First-principles data

monoclinic GaInCu2Te2Se2 (space group C2) was studied in r2SCAN+rVV10, where its mean energy of the filled gallium 4s states measured from the valence band edge equals -7.58 eV, its occupation n_4p per Ga atom equals 1.8, its occupation n_5s per Te atom equals 1.7, its mean energy of the filled tellurium 5s states measured from the valence band edge equals -11.75 eV, its occupation n_5p per Te atom equals 4.4 and its mean energy of the filled tellurium 5p states measured from the valence band edge equals -3.29 eV.